{"formula": "Ca1 S5 Sr4", "sg": "I4/mmm, no. 139", "xc": "r²SCAN+rVV10", "root mean square atomic displacement (Sr, ∥ c, 298 K) [angstrom]": 0.089, "rms displacement of Sr perpendicular to c at 298 K [angstrom]": 0.086, "root mean square atomic displacement (Ca, ∥ c, 298 K) [angstrom]": 0.090, "rms displacement of Ca perpendicular to c at 298 K [angstrom]": 0.105, "root mean square atomic displacement (S, ∥ c, 298 K) [angstrom]": 0.090, "rms displacement of S perpendicular to c at 298 K [angstrom]": 0.091}
{"formula": "Cu2O", "sg": "Cmcm", "case": "electrons", "xc": "HSE06 + spin-orbit coupling", "(PF/τ)_max (300 K) [×10¹⁰ W/(m K² s)]": 5.5, "(PF/τ)_max (600 K) [×10¹⁰ W/(m K² s)]": 15, "(PF/τ)_max (900 K) [×10¹⁰ W/(m K² s)]": 26}
{"formula": "V3O2F5", "sg": "Immm", "case": "at 300 K", "xc": "r²SCAN+U", "upper cut-off frequency enclosing 50% of the integrated spectral thermal conductivity κ(ω) [cm⁻¹]": 49, "upper cut-off frequency enclosing 90% of the integrated spectral thermal conductivity κ(ω) [cm⁻¹]": 164}
{"formula": "Ba1 Fe2 O6 Sr2", "sg": "I4/mmm, no. 139", "case": "at 300 K", "xc": "r²SCAN+U", "median heat-carrier MFP [nm]": 21, "median phonon group velocity (heat-carrying modes) [km s⁻¹]": 3.0, "median relaxation time of heat-carrying phonons [ps]": 6.5}